{"formula": "Mg2VO4", "sg": "Cm, monoclinic", "case": "compare: mixture", "xc": "LDA", "calculated band gap in LDA [eV]": 0.00}
{"formula": "CuNiF7", "sg": "P-1, triclinic", "case": "compare: mixture", "xc": "LDA", "calculated band gap in LDA [eV]": 0.00}
{"formula": "TiCo3", "sg": "I4/mmm", "case": "compare: mixture", "xc": "LDA", "calculated band gap in LDA [eV]": 0.00}